First-principles data

PET-OMat-S (machine-learned potential) predicts that NbW4V5 (space group P4/mmm) has an elastic tensor component C44 of 27.41 GPa, a Voigt-Reuss-Hill Poisson ratio ν_VRH of 0.409, a longitudinal sound speed in the polycrystalline material of 4.759 km s⁻¹, an aggregate shear-wave velocity VS of 1.867 km s⁻¹ and a Debye temperature from elastic constants of 256.0 K.